compound & space group & method & result \\
\hline
LuFe4Ga2 & P42/mnm & GGA-PBE & lattice constant a 7.075 Å; lattice constant c 4.045 Å \\
Cs2VPbCl6 & Fm-3m & HSE & theoretical band gap 3.23 eV \\